Computed values

cubic InP [F-43m], In_P, charge +1, spin 3/2, about Td symmetry, nucleus: In with 3 P at 2.54 Å and 1 In at 2.84 Å, 2.84 Å from the atom with the most spin, mean of 4 alike
functional: hybrid DFT (HSE06)
remark: the isotropic part lacks core polarization
Fermi contact hyperfine parameter a of ¹¹⁵In: 107 MHz
¹¹⁵In anisotropic HF coupling A_aniso (A∥ = A_iso + 2A_aniso): 34.6 MHz

bixbyite In2O3 [Ia-3], Mo_In–Si_In complex, charge +2, spin 1, on the In site with 6 O at a mean 2.19 Å and the In site with 6 O at a mean 2.19 Å, about C1 symmetry, nucleus: In with 6 O at 2.16 to 2.33 Å, 3.41 Å from the atom with the most spin
functional: hybrid DFT (HSE06)
remark: the isotropic part lacks core polarization
Fermi contact hyperfine parameter a of ¹¹⁵In: 80.5 MHz
¹¹⁵In anisotropic HF coupling A_aniso (A∥ = A_iso + 2A_aniso): 1.32 MHz